First-principles data

formula & space group & case & theory & remark & result \\
\hline
C$_{2}$Cr$_{3}$N$_{2}$Ti & #12 & - & HSEsol & - & calculated band gap 0.0 eV \\
AsCaPt & #187 & Sr incorporated on the Ca sublattice ($\mathrm{Sr_{Ca}}$), Sr doping level: 25% & r2SCAN meta-GGA & - & lattice constant a 4.239 Å; lattice constant c 4.247 Å; mean distance from the doped site to its 12 nearest neighbours 3.253 Å; change in volume per atom 2.925 % \\
HfPdAu2 & Pmmn & - & HSE06 hybrid DFT & - & density of states within about 0.2 eV of the Fermi level 0.301 states/eV per atom \\
AgZn$_{4}$ & #12 & (001) facet, 16.5 Å thick film & HSE06 hybrid DFT & - & calculated band gap 0.0 eV \\
In$_{2}$Mg & #8 & (010) facet, 10.0 Å thick film & r2SCAN meta-GGA & - & surface energy 0.5 J/m² \\
N$_{8}$Sc$_{7}$Y & #123 & C incorporated on the N sublattice ($\mathrm{C_{N}}$) (site 3 of 5), C doping level: 6.25% & vdW-DF2 & doubtful & net spin moment of the cell 0.123 μB; largest spin moment on one atom 0.029 μB \\
CrRh$_{5}$ & #189 & (10$\bar{1}$0) facet, 16.0 Å thick film & optB88-vdW & - & density of states within about 0.2 eV of the Fermi level 1.410 states/eV per atom \\
HfS$_{7}$Sn$_{3}$Te & #156 & Sc incorporated on the Hf sublattice ($\mathrm{Sc_{Hf}}$), on 1 of 4 sublattice sites & HSE06+D3(BJ) & - & density of states within about 0.4 eV of the Fermi level 0.110 states/eV per atom \\